ThCr2Si2-type SrPd2Sb2 in I4/mmm, (102) surface | r²SCAN+rVV10 | work function: 3.65 eV
melilite-type Be2Y2GeO7 (201) | DFT-r2SCAN | surface energy: 1.33 J/m²
orthorhombic Al2ZnGeN4 in Pmn2_1, No. 31 | DFT-HSE06 | calculated band gap: 4.46 eV
orthorhombic molybdenum nitride Mo4N3 (100) in Imm2, No. 44 | DFT-r2SCAN | surface energy: 0.95 J/m²
hexagonal Hf2SiC in P6_3/mmc, No. 194 | DFT-r2SCAN | volume: 15.4 Å³ per atom
NdAgAs2 in P4/nmm | DFT-r2SCAN | density: 7.68 g/cm³ | energy above competing phases: 12 meV/atom | states at Fermi level: 0.21 per eV per atom
stannite-type SnHgCu2Te4, Zn in an interstitial position | the study of a defect (r²SCAN, against HSE06's band edges) | defect's formation energy in mid-gap, under the growth that favours it: 1.63 eV | interstitial's formation energy in mid-gap, from its element: 0.79 eV
orthorhombic erbium aluminum telluride Er2AlTe in Cmcm, No. 63 | DFT-r2SCAN | bulk modulus: 68 GPa
monoclinic lanthanum iron gallium oxide La2FeGaO6 in P2_1/c, No. 14 | r²SCAN+U | density: 6.89 g/cm³ | energy above competing phases: 4 meV/atom
Pt3Cu4 in R-3 | DFT-r2SCAN | density: 15.18 g/cm³ | energy above competing phases: 40 meV/atom | cohesive energy: 4.79 eV/atom | states at Fermi level: 0.58 per eV per atom
Au4In3Sn2Sb in P3m1 | r²SCAN+rVV10 | density: 10.56 g/cm³ | energy above competing phases: 42 meV/atom | cohesive energy: 3.46 eV/atom | states at Fermi level: 0.35 per eV per atom
cubic Pr-Mo-Ni-Bi compound Pr7MoNi8Bi8 in F-43m, No. 216 | DFT-HSE06 | energy of formation: -0.62 eV per atom
Ir2Ge5 in C2/c, interstitial H | DFT-r2SCAN | binding energy of one added H atom: -0.27 eV | volume that one added H atom takes up: 6.4 Å³ | change of the cell's net moment with one H atom added: 0.00 μB
stannite ZnCu2GeS4 in I-42m, No. 121 | r²SCAN+rVV10 | density: 4.46 g/cm³ | energy above competing phases: -2 meV/atom | cohesive energy: 3.84 eV/atom [experiment: density 4.354 g/cm³ (stannite, 300 K, X-ray)]
orthorhombic La-Sn compound LaSn2 in Cmmm, No. 65, compare: mixture | PBEsol against the same mixture relaxed again | energy in PBEsol above the mixture of its competing phases: 15 meV per atom
tetragonal Fe-Rh-Ga compound FeRh5Ga4 in P4/mmm, No. 123 | r²SCAN+rVV10 | bulk modulus: 220 GPa